DD-PBE0 on HSE06 geometries run on m-zirconium oxide, Co_Zr defect, charge 0, spin 5/2, about C1 symmetry, nucleus: O with 1 Co at 2.14 Å and 2 Zr at 2.26 to 2.29 Å, 2.14 Å from the atom with the most spin finished: ¹⁷O isotropic hyperfine coupling constant = -17.4 MHz, ¹⁷O anisotropic hfi parameter (A∥ − a)/2 = -23.8 MHz, e²qQ/h for ¹⁷O = -14.1 MHz, spin-up minus spin-down electron count in the atom's Voronoi cell = 0.918 electrons
PBEsol on HSE06 geometries run on monoclinic hafnium dioxide, Nb_Hf-N_O complex, charge -1, spin 1/2, on the O site with 4 Hf at a mean 2.20 Å, about C1 symmetry, nucleus: O with 2 Hf at 2.01 to 2.14 Å and 1 Nb at 2.05 Å, 2.05 Å from the atom with the most spin finished: ¹⁷O isotropic hyperfine coupling constant = 3.85 MHz, ¹⁷O anisotropic hfi parameter (A∥ − a)/2 = -3.84 MHz, spin-up minus spin-down electron count in the atom's Voronoi cell = 0.040 electrons
r2SCAN on HSE06 geometries run on ordered Hf0.5Zr0.5O2 in Pc, No. 7, V_O-La_Hf complex, polar orthorhombic phase, Hf and Zr in alternate (001) planes, charge 0, spin 1/2, on the O site with 2 Hf and 1 Zr at a mean 2.11 Å, about C1 symmetry, nucleus: O with 2 Hf at 2.03 to 2.24 Å and 1 Zr at 2.15 Å, 4.02 Å from the atom with the most spin (remark: in a test radical the isotropic part was over 25% off the all-electron value) finished: ¹⁷O isotropic hyperfine coupling constant = -8.65 MHz, ¹⁷O anisotropic hfi parameter (A∥ − a)/2 = -2.26 MHz
DD-PBE0 on HSE06 geometries run on α-aluminium oxide in R-3c, No. 167, Pt_Al defect, charge 0, spin 1/2, about C1 symmetry, nucleus: O with 3 Al at 1.81 to 1.96 Å and 1 Pt at 2.19 Å, 2.19 Å from the atom with the most spin finished: ¹⁷O isotropic hyperfine coupling constant = -99.1 MHz, ¹⁷O anisotropic hfi parameter (A∥ − a)/2 = -26.7 MHz, e²qQ/h for ¹⁷O = 2.31 MHz, spin-up minus spin-down electron count in the atom's Voronoi cell = 0.152 electrons
DD-PBE0 on HSE06 geometries run on hafnon (hafnium orthosilicate), P_Si-Al_Si complex, charge -1, spin 1/2, about C1 symmetry, nucleus: O with 1 P at 1.69 Å and 2 Hf at 2.11 to 2.17 Å, 1.69 Å from the atom with the most spin (remark: this charge is never the stable one) finished: ¹⁷O isotropic hyperfine coupling constant = -153 MHz, ¹⁷O anisotropic hfi parameter (A∥ − a)/2 = -27.6 MHz, e²qQ/h for ¹⁷O = -4.14 MHz, spin-up minus spin-down electron count in the atom's Voronoi cell = 0.173 electrons
HSE06 hybrid DFT run on alpha-quartz silicon dioxide, Zr_Si-F_O complex, charge 0, spin 1/2, about C1 symmetry, nucleus: O with 2 Si at 1.62 Å, 3.32 Å from the atom with the most spin (remark: this charge is never the stable one) finished: ¹⁷O isotropic hyperfine coupling constant = -10.1 MHz, ¹⁷O anisotropic hfi parameter (A∥ − a)/2 = -1.07 MHz, e²qQ/h for ¹⁷O = -5.31 MHz, asymmetry parameter of the electric-field-gradient (EFG) tensor = 0.33, spin-up minus spin-down electron count in the atom's Voronoi cell = 0.025 electrons, integrated s spin density inside the atomic PAW sphere = 0.001 electrons
r2SCAN on HSE06 geometries run on beta-gallia in C2/m, No. 12, Zn_Ga-S_O complex, charge 0, spin 1/2, on the Ga site with 4 O at a mean 1.84 Å and the O site with 3 Ga at a mean 1.91 Å, about Cs symmetry, nucleus: O with 4 Ga at 1.88 to 2.10 Å, 2.96 Å from the atom with the most spin, mean of 2 alike (remark: this charge is never the stable one; in a test radical the isotropic part was over 25% off the all-electron value) finished: ¹⁷O isotropic hyperfine coupling constant = -4.79 MHz, ¹⁷O anisotropic hfi parameter (A∥ − a)/2 = -4.07 MHz
DD-PBE0 on HSE06 geometries run on magnesia in Fm-3m, No. 225, Pd_Mg defect, charge 0, spin 1, about Oh symmetry, nucleus: O with 5 Mg at 2.04 to 2.11 Å and 1 Pd at 2.20 Å, 2.2 Å from the atom with the most spin, mean of 6 alike finished: ¹⁷O isotropic hyperfine coupling constant = -31.5 MHz, ¹⁷O anisotropic hfi parameter (A∥ − a)/2 = -9.00 MHz, e²qQ/h for ¹⁷O = -2.20 MHz, spin-up minus spin-down electron count in the atom's Voronoi cell = 0.095 electrons